Calculated properties

Crystal & Space group & System & Method & Remark & Result \\
\hline
Fe1 O6 Pd2 & - & neutral vacant Fe site in a sheet, 36-atom host supercell & DFT-r2SCAN & - & work function 7.46 eV \\
Ir5 Nb3 & Amm2 & - & revTPSS & - & density of states within about 0.4 eV of the Fermi level 0.676 states/eV per atom \\
(10$\bar{1}$0)-oriented P1 Rh1 Ti1 surface & P$\bar{6}$2m & 21.5 Å thin film & MS-PBEl & doubtful: it includes the strain energy of another functional's geometry & surface energy 2.34 J/m² \\
(100)-oriented Hg1 Te3 Zn2 surface & I$\bar{4}$m2 & 4.4 Å thin film & DFT-HSE06 & - & computed smallest direct gap 2.426 eV \\
Ni7Al & I4/mmm & (100) surface, 3.5 Å film & DFT-HSE06 & doubtful: the cells may be in different spin or electronic states, so their differences needn't come from the stated change & density of states within about 0.2 eV of the Fermi level 0.288 states/eV per atom; spin polarisation near the Fermi level -12.79 %; largest spin moment on one atom 0.937 μB \\
ordered CdS$_{0.75}$Se$_{0.25}$ & R3m & neutral vacant Se site (site 1 of 2), 48-atom host supercell & DFT-r2SCAN & - & mean outward shift of the defect site's first shell of neighbours -0.508 Å; largest shift of a host atom 0.535 Å \\
Be2 Hg1 Se1 Te3 Zn1 & Pmm2 & - & DFT-r2SCAN & - & hole mass (harmonic mean over directions) 0.266 m_e; shear modulus (Hill average) 28.18 GPa; Young's modulus (Hill average) 72.21 GPa; highest zone-centre vibration of the computed cell 472.1 cm⁻¹; energy of mixing from Hg3ZnSeTe3 and Be3ZnSeTe3 in the Pmm2 structure 24.22 meV/atom; Poisson's ratio (Hill average) 0.281 \\
Co1 Cu3 Ti4 & I4mm & - & r²SCAN+rVV10 & - & volume 13.7 Å³ per atom \\
Mg5 Zn1 & R32 & neutral antisite Mg on the Zn sublattice, 48-atom host supercell & HSE03 & doubtful & density of states within about 0.4 eV of the Fermi level 0.299 states/eV per atom \\
Ba1 Ga4 O7 & C2/c & N incorporated on the O sublattice (site 3 of 4), site fraction 1/14 & DFT-HSE06 & - & computed widest gap near the Fermi level 2.888 eV; computed gap between filled and empty levels 2.888 eV; net spin moment of the cell 1 μB; largest spin moment on one atom 0.683 μB \\
In1 La1 Mg1 Sr1 & F$\bar{4}$3m & neutral antisite Mg on the La sublattice, 32-atom cell, μ$_{i}$ = μ$_{i}$(pure element) & DFT-HSE06 & doubtful: it includes the strain energy of another functional's geometry & formation energy 0.70 eV \\
Rh6 Si4 Y1 & P$\bar{6}$m2 & Fe incorporated on the Rh sublattice (4-fold site), site fraction 1/18 & DFT-HSE06 & - & density of states within about 0.4 eV of the Fermi level 0.278 states/eV per atom \\